NiAu<sub>3</sub> (space group P6<sub>3</sub>/mmc) was studied in WC, where its volume per atom equals 15.8 Å^3/atom. Ta3NbTi2C6 (space group P3m1) was studied in LDA, where its heat of formation equals -0.76 eV atom⁻¹.